Computed values

With PBEsol+DMFT, we obtain for LaCoSb (space group I4_1md) (in the LaCoAs lattice) a largest long-lived d-shell local moment in the paramagnetic state of 0.295 Bohr magnetons, a largest instantaneous d-shell magnetic moment of 1.399 Bohr magnetons and a quasiparticle mass enhancement factor m*/mb of 1.408.
With PBEsol+DMFT, we obtain for AlNiO3 (space group R3c) a largest long-lived d-shell local moment in the paramagnetic state of 0.779 Bohr magnetons, a largest instantaneous d-shell magnetic moment of 1.423 Bohr magnetons and a quasiparticle mass enhancement factor m*/mb of 2.771.
With PBEsol+DMFT, we obtain for SrMnIrAs2 (space group F222) a largest long-lived d-shell local moment in the paramagnetic state of 2.454 Bohr magnetons and a largest instantaneous d-shell magnetic moment of 2.921 Bohr magnetons.
Calculations on TaNi (space group Pnma) with PBEsol+DMFT yield a largest long-lived d-shell local moment in the paramagnetic state of 0.055 Bohr magnetons, a largest instantaneous d-shell magnetic moment of 1.073 Bohr magnetons and a quasiparticle mass enhancement factor m*/mb of 1.119.